GGA-PBEsol predicts that ordered GaP$_{0.5}$As$_{0.5}$ [P3m1] (P3m1 ordered phase, 17% dissimilar pairs) has a ΔH$_{f}$ of -0.35 eV/atom.
PET-MAD-S 1.6 (machine-learned potential) gives ordered HgS$_{0.8}$Se$_{0.2}$ [R3m] a ΔH$_{f}$ of -0.23 eV/atom.
GGA-PBE gives Sc2CoFeO6 [R3] a ΔH$_{f}$ of -2.24 eV/atom.
MACE-MPA-0 (machine-learned potential) gives CrFeNiCu [P4mm] a ΔH$_{f}$ of 0.15 eV/atom.
GGA-PBE predicts that TiMoN$_{2}$ [P4/mmm] has a ΔH$_{f}$ of -0.89 eV/atom.
rVV10 gives NiIn$_{2}$O$_{4}$ [Fd-3m] a ΔH$_{f}$ of -1.32 eV/atom.
GGA-PBEsol gives Ba2ScNbO6 [P4/mmm] a ΔH$_{f}$ of -3.16 eV/atom.
GGA-PBEsol predicts that Si$_{2}$C$_{3}$ [R3m] has a ΔH$_{f}$ of 0.40 eV/atom.
GGA-PBEsol gives NiAg$_{2}$Al$_{5}$ [Pmm2] a ΔH$_{f}$ of -0.11 eV/atom.
GGA-PBEsol predicts that ordered In$_{0.5}$Ga$_{0.5}$Sb [P3m1] has a ΔH$_{f}$ of -0.07 eV/atom.
GGA-PBEsol predicts that ordered Hf$_{0.25}$Ti$_{0.75}$O$_{2}$ [C222] has a ΔH$_{f}$ of -3.22 eV/atom.
r²SCAN gives Sr$_{2}$ZrTiO$_{6}$ [I4/m] a ΔH$_{f}$ of -3.51 eV/atom.
PET-OMAD-S (machine-learned potential) gives LiBe$_{2}$CdGe [P4/nmm] a ΔH$_{f}$ of 0.23 eV/atom.
LDA gives Zr$_{2}$Rh$_{4}$AlPb [R-3m] (remark: doubtful: it includes the strain energy of another functional's geometry) a ΔH$_{f}$ of -0.75 eV/atom.
MACE-MPA-0 (machine-learned potential) gives HfWSi$_{4}$ [F222] a ΔH$_{f}$ of -0.33 eV/atom.
rev-vdW-DF2 gives CuMgO2 [Cm, #8] a ΔH$_{f}$ of -1.60 eV/atom.